## magnesium aluminate spinel [Fd3̄m]
SCAN0 results
calculated smallest direct gap: 8.414 eV

## CuAgZnSiSTe₃ [P1], +1.6% biaxial strain in the (001) plane
PBEsol0 results
calculated smallest direct gap: 1.623 eV

## LaYCu2S4 [P-3m1]
DFT (PBEsol) results
calculated smallest direct gap: 2.104 eV

## MgCd₅S₂Te₄ [P3m1], at 3 GPa
HSE06 hybrid DFT results
calculated smallest direct gap: 1.118 eV

## Li₂AlIrO₄ [P2/m], -1% biaxial strain in the (100) plane
DSH results
calculated smallest direct gap: 5.248 eV

## Pb₂Cd₂S₃Te [Pm], +3% uniaxial strain along [010]
HSE06 hybrid DFT results
calculated smallest direct gap: 2.239 eV
energy relative to the unstrained cell: 3.227 meV/atom
uniaxial stress, positive in tension: 1.017 GPa

## ScAlO₃ (scandium aluminate) [Pmn2₁]
DFT-LDA results
calculated smallest direct gap: 3.434 eV

## Rb2TeCl4I2 [I4/m]
TASK results
calculated smallest direct gap: 2.880 eV

## CaO₂ (calcium peroxide) [C2/c], -1.5% biaxial strain in the (001) plane
GW (G0W0@r2SCAN) results
calculated smallest direct gap: 6.262 eV

## Pd₂Cl₅F₃ [Cm]
HSE06 hybrid DFT results
calculated smallest direct gap: 1.524 eV

## Ba₂SnPbO₆ [C2/m], +2% uniaxial strain along [100]
LMBJ results
calculated smallest direct gap: 1.251 eV

## Ge3Ga3Sb3SeS2 [P31m], +2% uniaxial strain along [11-20], other dimensions held
HSE06+D3(BJ) results
calculated smallest direct gap: 0.765 eV
energy relative to the unstrained cell: 3.182 meV/atom
uniaxial stress, positive in tension: 1.999 GPa